First-principles data

Q: What does HSE06 give for wz-GaN with Si and compensating vacancies on 6.25% and 2.08% of the cation lattice sites, respectively (stress-free, one quasi-random Ga44Si3N48 cell) (remark: the same calculation in r2SCAN+rVV10 missed its lab check)?
A: The high-frequency dielectric constant perpendicular to the c axis is 5.00 and the out-of-plane optical dielectric constant (parallel to c) is 5.14.

Q: What does r²SCAN-D4/SMD//B3LYP-D4 give for aqueous-phase scission of the indium–phosphorus bond in In(OH)₂(H₂O)-PH₂ (a molecular model for InP) by H₂SO₄ (3 further explicit waters, etchant at 1 mol/L, its parts already together, a path on which the metal first binds the new group) (remark: this method missed its lab check; the metal has fewer neighbors than in many solids, so may react far more easily than its film; the metal may hold too few waters; ωB97M-V's barriers on metals are below measured ones)?
A: The overall free-energy barrier ΔG‡ (25 °C, largest climb from the reactants or any earlier minimum) is 68.6 kJ mol⁻¹ and the per-bond log10 TST rate (rate in s⁻¹) for 1 M preassociated etchant at T = 25 °C is 0.8.

Q: What does r2SCAN give for the Ru-Cl pair (Ru on Cu's site and Cl on Cu's site) in Cu (Fm-3m) (108-site supercell, 2.38 Å apart, on lattice sites 2.53 Å apart, sharing 4 host neighbours)?
A: The change in relaxation volume upon pair formation is -0.6 Å^3, the maximum host-atom displacement is 0.15 Å, the net Bader charge of ruthenium is -0.15 e, the minimum Ru-Cu distance is 2.56 Å, the off-centre shift of ruthenium relative to its lattice site is 0.03 Å and the net Bader charge of chlorine is -0.58 e.

Task: estimate the HSE06 on r²SCAN+rVV10 geometries result for polar Pca2₁ HfO₂ containing Ba on 3.12% of cation sites together with compensating O-site vacancies on 1.56% of O sites ((111) film at -1% biaxial strain, one quasi-random Hf31BaO63 cell, uniform polarization reversal with the polar and spacer layers swapping roles) (remark: the band's highest image may be no saddle).
Answer: theoretical band-gap energy (at the transition state) 5.74 eV

Task: estimate the rev-vdW-DF2//r²SCAN+rVV10 result for the reaction MoCl5 → MoCl4* + Cl* at a full inhibitor layer of methanethiol (bound by MeSH → CH3S* + ½ H2; 6.2 per nm²), less one molecule per cell, on pristine (100) surface of TiN (1.78 nm² cell) (remark: not checked against measurements; the top may be a constrained point on the way into the layer).
Answer: saddle-point energy relative to the isolated reactants -0.98 eV and inhibitor-induced shift in transition-state energy (inhibited minus uninhibited surface, each at its best site) 3.85 eV

Q: What does r²SCAN-D4/SMD//B3LYP-D4 with no outer waters give for the reaction [Cr(NH₃)₂(H₂O)₄]³⁺ + NH₃ ⇌ [Cr(NH₃)₃(H₂O)₃]³⁺ + H₂O in aqueous solution (remark: the same calculation in ωB97M-V/SMD missed its lab check; the method's mean absolute error on like measurements is 8.8 log units)?
A: The log10 of the association constant at 25 °C is 7.1.

Task: estimate the r2SCAN result for a Si dangling bond (backed by two Si and one Ge, a centre of the Pb family) near the interface of SiO₂ on Si₀.₇₅Ge₀.₂₅(001) pseudomorphic to Si (0.9 Å into the Si0.75Ge0.25 from interface 1, total charge 0, reaction: Si-H + HF → Si-F + H2) (remark: one path at one site in one model; not checked against measurements).
Answer: Ea (forward) 1.52 eV

Q: What does PBEsol give for the band of the antisymmetric N-H stretch of hydrogen-bonded NH2 bonded to Si (one mode per cell) at the reacting site before the step N-MoCl4* + NH3 → N-MoCl3(NH2)* + HCl (earlier: MoCl5 binds at N-H and loses Cl as HCl; one surface proton had also moved) on β-Si3N4(0001) with 6.0 NH2 and 6.0 NH per nm² (1.5 nm² cell)?
A: The ⟨d⟩ of the stretching bonds is 1.028 Å.

Task: estimate the r2SCAN result for oxygen vacancy (V_O) close to the interface between amorphous SiO₂ and amorphous InGaZnO₄ (3.1 Å into the amorphous InGaZnO4 from interface 2) (remark: one site in one model; a metastable level in HSE06; the glass itself may hold the carrier; a lower structure may be missing; the same calculation in HSE06 missed its lab check).
Answer: +2/+1 trap level above the valence band edge of amorphous InGaZnO₄ 1.49 eV

Task: estimate the r²SCAN+rVV10//rev-vdW-DF2 result for the reaction 4 RhSi(s) + RhCp(CO)2(g) → Rh5Si3(s) + SiO2(s) + 23/4 C(s) + 5/4 CH4(g) (remark: this method missed its lab check, putting depositions too far uphill).
Answer: reaction energy from total electronic energies -8.40 eV, ΔG at 200 °C with each gas at 1 bar -7.97 eV, ΔG at 300 °C with each gas at 1 bar -7.89 eV and ΔG at 400 °C with each gas at 1 bar -7.79 eV

Q: What does ωB97X-D3(BJ) give for the gas-phase reaction HfCpCl3 + B(OH)(OSiH3)2 → Hf(OB(OSiH3)2)Cl3 + CpH (second reactant: a molecular model of boron's hydroxyl; surface modeled: silica)?
A: The length of the reacting Hf–C bond in the first reactant is 2.47 Å, the BO_Mayer(Hf–C) of the reacting bond in reactant 1 is 1.82, the Hirshfeld atomic charge on hafnium in reactant 1 is 0.56 e, the d(H–O) of the reacting bond in the second reactant is 0.96 Å and the Mayer bond order of the reacting H-O bond in the second reactant is 0.91.

Q: What does PBEsol give for interstitial Cu in monoclinic HfO2 (P21/c) (in the lowest form on its migration path) (remark: a rival form or path lies close; not checked against measurements)?
A: The relaxation volume in charge state +2 with the Fermi level at the valence band maximum is 6.2 Å^3 and the V_rel (q = +2, EF = CBM) is 9.2 Å^3.